DFT results

compound	space group	functional	volume [Å³ per atom]
triclinic Ag2HfTiO5	P-1, #2	r2SCAN meta-GGA	13.4
Ta2VN5	P-1	r2SCAN meta-GGA	12.1
Ta2Ru3	C2/m	r2SCAN meta-GGA	15.3
Au4MoO4	P2/c	r2SCAN meta-GGA	14.9
orthorhombic Cu5MnFe4In10O25	Amm2, #38	r2SCAN+U	12.7
orthorhombic CaCuO2	Cmmm, #65	r2SCAN+U	11.8
monoclinic Zn4CO	Pm, #6	r2SCAN meta-GGA	13.0
Fe2Rh3Si	R-3m	r2SCAN meta-GGA	13.4
orthorhombic YB	Cmcm, #63	r2SCAN meta-GGA	18.3
SrYO2	Pca21	r2SCAN meta-GGA	21.1
triclinic TiNb2O4	P-1, #2	r2SCAN+U	12.1
monoclinic La2ZnNiS5	P2_1, #4	r2SCAN+rVV10	20.8